amorphous In-Ga oxide (In:Ga = 1:1), Ga atom (bonded to 4 O at 1.86 to 1.90 Å), defect-free, quenched sample 8 / HSE06 on r2SCAN geometries (remark: such values missed their lab check; a learned potential made the glass) / NQCC C_Q for Ga-71: -13.2 MHz
cubic W (Pm$\bar{3}$n, no. 223), I interstitial defect, preferred site, I with 9 neighboring W, host W displaced from regular lattice positions / r²SCAN (remark: rough, from a coarse k-mesh) / defect relaxation volume: 28.5 Å3
adsorbate-free CoSi$_2$(111) cut to expose an intact Si-Co-Si sandwich layer, surface Co atom (bonded to 7 Si, and to Cl of the adsorbate; 0.5 Å below the adsorbate-free surface's top heavy atom; one of 2 alike) beside intact adsorbed SnCl4, surface concentration Γ = 0.91 nm⁻² / RPBE ΔSCF on r2SCAN+rVV10 geometries (remark: its lab check passed, but had no case like this; partly dissociated, with a bond stretched by over 18%; its calibration, in a metal, may not carry over; at best metastable, as a reacted form is lower) / E$_B$(Co 2p3/2) (E$_F$ = 0, calibrated to one experimental line): 778.30 eV
amorphous GaZnO_x (Ga/Zn = 1/1), Ga atom (bonded to 4 O; 3.15 Å from the defect) at an O vacancy (charge +2; the missing O was bonded to 2 Ga and 1 Zn; nearest metals Ga at 2.7 Å, Ga at 3.2 Å, Ga at 3.3 Å, Zn at 3.4 Å and Ga at 3.5 Å) / HSE06 on r2SCAN geometries (remark: such values missed their lab check; a learned potential made the glass; includes a lasting rearrangement of the glass) / NQCC C_Q for Ga-71: 29.6 MHz
Zn2SnO4 (P4122) with W on 12.5% of the Sn sites (1.5×10²¹ cm⁻³), periodic array of neutral dopants, at the undoped r2SCAN lattice, no spin-orbit coupling / LAK on r2SCAN geometries (remark: the same calculation in HSE06 missed its lab check; the band is ill-defined, so it's taken as rigid; dopant states pin the Fermi level, so the carrier count is an estimate) / Fermi level position with respect to the valence band edge (E$_F$ − E$_v$): 2.712 eV / increase in the optical gap ΔE$_g$,opt: 0.443 eV
amorphous Si3N4 with 4.3 F and 4.3 NH per nm², etch step (*N)2SiF2 + Cl(g) → (*N)SiClF2 + *N• (Cl• breaking the Si-N back bond, from the Si side; once the site has reacted with 1 HF), starting geometry around one Si atom: Si-F bonds of 1.58 and 1.58 Å, Si-N bonds of 1.73 and 1.74 Å, in a cell of 1.16 nm² / r2SCAN+rVV10 (remark: its edge-sharing tetrahedra may be unusually reactive; one patch of a glass that a learned potential made; one site of one small amorphous model; the product is barely a minimum; the surface is metastable, as it has a lower form; without the halogen atom's spin-orbit coupling) / change in zero-point energy from the separated reactants to the product: 0.00 eV
a-In–Ga–Zn–O with cation ratio In:Ga:Zn = 2:1:3, O atom (bonded to 2 In and 1 Zn; to 2 In and 2 Zn without the defect; 3.75 Å from the defect) at interstitial H (charge -1; as a hydroxyl; nearest metals Zn at 2.1 Å, Zn at 2.3 Å, Zn at 2.4 Å, In at 2.5 Å and In at 2.7 Å) / HSE06 on r2SCAN geometries (remark: such values missed their lab check; a learned potential made the glass; the structure isn't a minimum in HSE06; metals trap two of the electrons, and in HSE06 such forms are almost never as stable as charge +1; includes a lasting rearrangement of the glass) / C_Q (e²qQ/h) of ¹⁷O: 4.96 MHz
Ru diffusion along the coincidence interface of Mo(001) with TiN(001), near-coincidence 8:9 cell, rotated through 45°, TiN layer under -0.7% and -0.7% in-plane strain / r²SCAN (remark: this method missed its lab check; an idealized interface) / total activation energy for diffusion along [010]: 3.49 eV / total activation energy for diffusion along [$\bar{1}$00]: 3.49 eV / activation energy difference relative to bulk diffusion, along the easiest direction: -0.43 eV / activation energy of the triple product sδD_gb minus that of bulk diffusion (easiest direction): -2.46 eV
fluorinated monoclinic HfO$_2$($\bar{1}$11) with a surface F density of 18.3 × 10¹⁴ cm⁻², surface F atom (bonded to 3 Hf; 3.6 Å below the adsorbate-free surface's top heavy atom; one of 2 alike) beside intact adsorbed HfI4, surface concentration Γ = 0.76 nm⁻² / r2SCAN on r2SCAN+rVV10 geometries (remark: the surface is metastable, as it has a lower form; at best metastable, as a reacted form is lower; a bond of the surface opens) / Bader effective charge of fluorine in the ground state: -0.78 e / net Bader charge of the core-ionized fluorine atom, core-hole charge included: -0.06 e / max–min spread in initial-state F 1s chemical shifts among like atoms: 0.34 eV
R3m-structured InGaZnO$_4$ with 7.7×10²⁰ La atoms per cubic centimeter in place of 6.25% of its Zn atoms, gallium and zinc occupying different crystal layers, neutral dopant superlattice, r2SCAN cell parameters of the undoped host, SOC excluded / TASK on r2SCAN geometries (remark: the same calculation in HSE06 missed its lab check) / calculated change in E$_g$ on adding as many electrons to the undoped host in jellium: -0.023 eV / optical band gap widening (undoped host, same electron concentration, jellium background): 0.906 eV / conductivity effective mass of the undoped host with an equal electron concentration in jellium: 0.399 mₑ / unscreened plasma energy E$_p$ of the undoped host with an equal conduction-electron density on a uniform positive background: 1.63 eV
extra O atom at an interstitial site near the amorphous ZrO$_2$/amorphous Al$_2$O$_3$ interface, 2.6 Å deep in the a-Al$_2$O$_3$ layer measured from interface 2, with bonds to 2 Al and 1 O when charged +2, and to 3 Al when charged -2 / HSE06 (remark: one site in one model; this method missed its lab check) / (+2/0) charge transition level above the VBM of amorphous ZrO$_2$: 1.17 eV / depth of the (+2/0) defect level below the conduction band edge of amorphous ZrO$_2$: 3.89 eV / (+2/0) charge transition level above the VBM of amorphous Al$_2$O$_3$: 0.86 eV / depth of the (+2/0) defect level below the conduction band edge of amorphous Al$_2$O$_3$: 4.58 eV
the aqueous conversion of [Sb(H2PO4)2(OH)(H2O)] (seesaw, singlet, ligand bound by 2 phosphoryl O, protonated at phosphoryl O ×4) to [Sb(HPO4)(H2PO4)(H2O)2] (seesaw, singlet, ligand bound by 2 phosphoryl O, protonated at phosphoryl O ×3), balanced by liquid water; ligand, in any protonation state: phosphate / ωB97M-V/SMD//B3LYP-D4 with no outer waters (remark: not checked against measurements) / standard Gibbs energy change at 25 °C: 10.8 kJ mol⁻¹
splitting of surface-bound Si$_2$H$_6$ into adsorbed SiH$_3$SiH$_2$ and one hydrogen adatom on the silicon-terminated (10$\bar{1}$2) face of NbSi$_2$ precovered with 5.2 iodine atoms per square nanometer, in-plane cell area 1.53 nm² / harmonic transition-state theory on RPBE//rev-vdW-DF2 (remark: the surface itself rearranges; an adsorbed state may be short-lived; the layer rearranges into a higher form than its reference, and a lower one may exist; no saddle, as the path falls straight to the products; the reactant is unbound in this method, so this means little) / log10(k$_f$/s⁻¹) at 200 °C: 10.7 / log10(k$_f$/s⁻¹) at 300 °C: 10.6 / log10(k$_f$/s⁻¹) at 400 °C: 10.6
α-cristobalite SiO2(101) with 4.9 single silanols per nm², O atom (in C4H12NO3Si; bonded to 2 O; accepting an H bond from O) of the adsorbed product of the step O-SiH2(NHtBu)* + O3 → O-SiH(NHtBu)(OOOH)* (earlier: SiH2(NHtBu)2 binds at O-H and loses NHtBu as tBuNH2), coverage 0.61 per nm² / r2SCAN+rVV10 (remark: the product may have lower forms) / shortest O–O bond: 1.42 angstrom / d$_{max}$(O–O): 1.46 angstrom / hydrogen-bond distance to the H of the donor O–H group: 2.27 angstrom / vertical offset Δz from the highest non-H atom of the pre-adsorption surface: 1.3 angstrom
elementary step Ir(acac)(CO)$_2$* → Ir(CH$_3$C(O)CC(CH$_3$)O)(CO)$_2$* + H* on Zn-precovered Ir(111) (15.5 Zn/nm²), 1.61 nm² cell, acac: acetylacetonate / rev-vdW-DF2 / breaking C-H bond distance at the TS: 1.90 angstrom / modulus of the imaginary harmonic frequency of the transition structure on a rigid slab: 1071 cm-1 / q$_{Bader}$(ads) at the TS: -1.20 e / ZPE correction to E$_a$,fwd: -0.27 eV
p(2×2) asymmetric-dimer phase of bare Ge(100), band of the antisymmetric C-H stretch of CH3 bonded to N (2 modes per cell) at the reacting site after the step SiMe3(NMe2) → SiMe3* + NMe2*, in-plane cell area of 1.3 nm² / r2SCAN+rVV10 (remark: the product may have lower forms) / mean bond distance of the stretching bonds: 1.094 angstrom / Cartesian IFC between the bonded atoms in the bond direction: 29.1 eV/Å²